Within r²SCAN+D3(BJ), a sheet of HfTeSe4 (P2/m) (4 layers) is found to have an effective mass of electrons of 0.17 m_e.
Within PBEsol, MgCd3HgTe5 (Cm) is found to have an effective mass of electrons of 0.06 m_e.
YHBrI (R3m) was studied in r²SCAN+D3(BJ), where its effective mass of electrons equals 1.04 m_e.
Ba2MgB2S6 (C2/m) was studied in HISS+SOC, where its effective mass of electrons equals 0.73 m_e.
Within r²SCAN+SOC, CdSbSe2I (C2/m) is found to have an effective mass of electrons of 0.31 m_e.
Within SG4, YBiO2Se (Cmcm) is found to have an effective mass of electrons of 0.55 m_e.
MgAg2TiS4 (I-4) was studied in mBJ (remark: doubtful), where its effective mass of electrons equals 1.47 m_e.
Within r²SCAN+D3(BJ), phenacite-type zinc germanate is found to have an effective mass of electrons of 0.30 m_e.